First-principles data

Ta$_{4}$AlW$_{5}$ (space group No. 123) (-2.4% isotropic strain within the (100) plane) was studied in HSE06, where its theoretical bandgap energy equals 0.0 eV.